Calculated properties

According to DFT-HSE06, a NaCaAsO4(110) slab (space group Pnma) (top layer 2 O, then AsO, from the bulk band edges) has an ionization potential (IP) of 8.39 eV.
At the DFT-HSE06 level, a Cu2HgSiSe2S2(001) slab (space group C2) (top layer half a layer of Hg, then Se, from the bulk band edges) shows an ionization potential (IP) of 5.42 eV.